1. ε1-Cu3Ge (Pmmn): PBEsol average DOS within approximately ±0.2 eV of the Fermi level 0.275 states/eV per atom
2. Au12Ge(001) surface (#204), 7.7 Å film: HSE06 average DOS within approximately ±0.2 eV of the Fermi level 0.304 states/eV per atom
3. MnFe3Co2 (Cmmm): r²SCAN average DOS within approximately ±0.2 eV of the Fermi level 0.518 states/eV per atom, spin polarization near EF -43.75 %, largest single-site spin moment (m_max) 3.244 Bohr magnetons
4. SrIn5 (P6/mmm), (10-10) surface, 9.0 Å film: PBEsol average DOS within approximately ±0.2 eV of the Fermi level 0.515 states/eV per atom
5. RhAu2Zn3 (P4/mmm): GAM average DOS within approximately ±0.2 eV of the Fermi level 0.257 states/eV per atom
6. Zr3NiCu2Al3(10-10) surface (#189), 11.2 Å film: PBEsol average DOS within approximately ±0.2 eV of the Fermi level 0.740 states/eV per atom
7. Sc3AsTe2(010) surface (#15), 12.0 Å film: r2SCAN-L average DOS within approximately ±0.2 eV of the Fermi level 0.736 states/eV per atom
8. Pd6Ge2S(10-10) surface (#189), 6.0 Å film: r²SCAN average DOS within approximately ±0.2 eV of the Fermi level 0.405 states/eV per atom